DFT results

Crystal; Space group; Functional; Remark; Net moment [μB/atom]
triclinic SbAs7O20; P1; DFT (r2SCAN); -; 0.00
La2H2TeF2; R-3m; hybrid DFT (HSE06); -; 0.00
cubic Mg4CoIr6P6; Im-3m; DFT (r2SCAN); the magnetic order is undecided; 0.08
hexagonal La3TaSeS6; P63; DFT (r2SCAN); -; 0.00
monoclinic Y5Ir2O12; C2/m; DFT (r2SCAN); -; 0.00
monoclinic Ta8Nb3Ge3C6As3; C2/m; DFT (r2SCAN); -; 0.00
monoclinic calcium selenite (CaSeO3); P21/c; r2SCANh; -; 0.00
YPd2; I4/mmm; DFT (r2SCAN); -; 0.00
orthorhombic TiMnSb; Pnma; DFT (r2SCAN); -; 0.67
monoclinic CrCo2Pd4; C2/m; DFT (r2SCAN); -; 0.69
cubic Ni4Zn5As4; P-43m; DFT (r2SCAN); -; 0.00
orthorhombic ScHfC; Pnma; DFT (r2SCAN); -; 0.24
monoclinic aluminum orthoborate (AlBO3); C2/c; DFT (r2SCAN); -; 0.00
trigonal Ni5As4S2; P-3m1; DFT (r2SCAN); -; 0.00
monoclinic BiO(HCO3); C2/m; r2SCAN+rVV10; -; 0.00
monoclinic Na3ScIr2Te6; C2/m; r2SCAN+rVV10; -; 0.00